crystal; case; method; remark; spin-only total magnetic moment of the supercell, charge state +2 [Bohr magnetons]; shortest bond length of the F atom, to Ga, charge state +2 [Å]; q_IAO(F), charge state +2 [e]
nitrogen-vacancy–fluorine complex near the interface of Si3N4-capped polar GaN; 3.9 Å inside GaN from interface 1, Si3N4/GaN on the (0001) Ga face; HSE06; one site in one model; 0.00; 2.147; -0.44